Computed values

DFT (PBE) gives Ti3IrSi4 (Pm) (remark: doubtful: the average over energy may be far from the value at the Fermi level itself, and can even change the other way) a DOS near EF (about ±0.4 eV) of 0.558 states/eV per atom.
r²SCAN+rVV10 gives PtSSe (P3m1) (remark: doubtful) a DOS near EF (about ±0.4 eV) of 0.147 states/eV per atom.
r2SCAN meta-GGA gives a vanadium-for-Ti substitution (site 1 of 3) in TaTi3Si3Ge (Pmm2) (1 in 12) a DOS near EF (about ±0.4 eV) of 0.529 states/eV per atom.
r2SCAN meta-GGA gives Si3Ge2Sn (P3m1) a DOS near EF (about ±0.4 eV) of 0.071 states/eV per atom.
DFT (PBEsol) predicts that a vanadium-for-Zr substitution in ZrNbCN (P4/mmm) (12.5% V) has a DOS near EF (about ±0.4 eV) of 0.399 states/eV per atom.
DFT (PBEsol) gives a neutral Al vacancy (V_Al) (next to 8 Rh) in IrRh4Al5 (P4/m) (30-atom cell) (remark: doubtful) a DOS near EF (about ±0.4 eV) of 0.194 states/eV per atom.
DFT (PBEsol) predicts that Ba2ZrTaO6 (Fm-3m) has a DOS near EF (about ±0.4 eV) of 0.190 states/eV per atom, a shear modulus (VRH average) of 92.96 GPa, an aggregate Young's modulus Y (VRH) of 237.4 GPa, a maximum phonon frequency at Γ (simulation cell) of 765.0 cm^-1, an isotropic Poisson ratio (VRH) of 0.277 and a polycrystalline longitudinal elastic wave velocity vl of 6.296 km/s.
GFN1-xTB (tight binding) gives a B-for-Si substitution (B_Si) in ordered Ge0.875Si0.125 (R3) (1 in 4) a DOS near EF (about ±0.4 eV) of 0.187 states/eV per atom.
DFT (PBE) predicts that SnPb2CGe2 (P3m1) has a DOS near EF (about ±0.4 eV) of 0.241 states/eV per atom.
DFT (PBE) predicts that a Ba-for-Cs substitution (Ba_Cs) in CsHg2 (Fd-3m) (1 in 8) (remark: doubtful) has a DOS near EF (about ±0.4 eV) of 0.728 states/eV per atom.
DFT (PBEsol) gives Cd at a substitutional site (Cd_Rh) in Rh (rhodium metal) (Fm-3m) (1 in 27) a DOS near EF (about ±0.4 eV) of 1.418 states/eV per atom.
r2SCAN meta-GGA predicts that a Cd-for-Ag substitution (Cd_Ag) in CoAg (R-3m) (1 in 16) has a DOS near EF (about ±0.4 eV) of 0.583 states/eV per atom, a spin polarisation of the electronic states near the Fermi level of -53.84 %, a cell spin magnetic moment of 29.65 μB and a highest spin magnetic moment among all atomic sites of 2.045 μB.
revTPSS gives a neutral Al vacancy (V_Al) in LiPtAl2 (Fm-3m) (32-atom cell) a DOS near EF (about ±0.4 eV) of 0.279 states/eV per atom.
RPBE predicts that an ultrathin sheet of HfTaS2Se2 (remark: doubtful) has a DOS near EF (about ±0.4 eV) of 0.364 states/eV per atom.
DFT (PBE) gives a neutral Ti vacancy (V_Ti) in TiTaCN (R3m) (28-atom cell) a DOS near EF (about ±0.4 eV) of 0.263 states/eV per atom.
r2SCAN meta-GGA predicts that ordered TaWGe1.5Si2.5 (Pm) has a DOS near EF (about ±0.4 eV) of 0.236 states/eV per atom.
rSCAN gives a neutral N vacancy in TaWCN (Pmm2) (32-atom cell) a DOS near EF (about ±0.4 eV) of 0.210 states/eV per atom.
revPBE predicts that B20 PtAl (P213) (remark: doubtful) has a DOS near EF (about ±0.4 eV) of 0.163 states/eV per atom.
PBE+D3(BJ) predicts that HfSn3Se8 (P2/m) has a DOS near EF (about ±0.4 eV) of 0.147 states/eV per atom.
WC predicts that a neutral O vacancy (V_O) (6-fold site) in ordered Ba0.5Sr0.5NbO3 (P4/mmm) (30-atom cell) has a DOS near EF (about ±0.4 eV) of 0.293 states/eV per atom.
r²SCAN+rVV10 predicts that a neutral As vacancy (V_As) in Nb2CAs MAX phase (32-atom cell) has a DOS near EF (about ±0.4 eV) of 0.376 states/eV per atom.
DFT (PBEsol) gives a Si-for-Al substitution (Si_Al) in G-phase MnAl12 (1 in 24) a DOS near EF (about ±0.4 eV) of 0.305 states/eV per atom.
rev-vdW-DF2 gives neutral W on the Nb site (W_Nb) in NbWS3Te (P3m1) (24-atom cell) (remark: doubtful) a DOS near EF (about ±0.4 eV) of 0.421 states/eV per atom.
r2SCAN meta-GGA gives a neutral S vacancy (V_S) (site 4 of 6) in TaWMoS6 (Cm) (27-atom cell) (remark: doubtful) a DOS near EF (about ±0.4 eV) of 0.308 states/eV per atom.